First-principles data

1. CrIr₂Ge (space group #225): LDA (VWN) density of states within about 0.2 eV of the Fermi level 0.859 states/eV per atom, mean Fermi velocity 2.241 10⁵ m/s, spin polarisation near the Fermi level 54.81 %, largest spin moment on one atom 2.764 μB
2. MnAl2Sn (space group P63/mmc): r2SCAN energy of formation 0.17 eV per atom
3. NbAlF₃ (space group #221): vdW-DF3-opt1 volume 15.2 Å³ per atom
4. bcc strontium, -1.5% biaxial strain in the (111) plane: optB88-vdW density of states within about 0.2 eV of the Fermi level 1.019 states/eV per atom, mean Fermi velocity 3.144 10⁵ m/s, energy relative to the unstrained cell 2.483 meV/atom, mean in-plane stress, positive in tension -0.520 GPa
5. pyrite iridium oxide: HSE06 density of states within about 0.4 eV of the Fermi level 0.530 states/eV per atom, shear modulus (Hill average) 147.8 GPa, Young's modulus (Hill average) 388.2 GPa, elastic constant C11 538.7 GPa, elastic constant C12 249.3 GPa, elastic constant C44 150.0 GPa
6. Fe3Cu (space group Pm-3m): PBEsol volume 10.9 Å³ per atom
7. HfTiAsSb (space group #186): HSE12 calculated band gap 0.00 eV
8. Pd4Te3SeBr8 (space group Cm), on the lattice of Pd4Te3SeI8: rev-vdW-DF2 (remark: doubtful) mean electron mass 1.63 electron masses
9. BaGa₂HfO₆ (space group #148): rSCAN mean electron mass 0.43 electron masses
10. BiOI, sheet, +2.25% biaxial strain in its plane: LDA mean electron mass 0.17 electron masses
11. CaH₂Te₂ (space group #164): r2SCAN+rVV10 hole mass (harmonic mean over directions) 0.576 m_e, shear modulus (Hill average) 5.73 GPa, Young's modulus (Hill average) 15.17 GPa, elastic constant C11 27.01 GPa, elastic constant C12 18.59 GPa
12. alpha-vanadium pentoxide: rSCAN calculated band gap 1.97 eV [experiment: band gap 2.2 eV]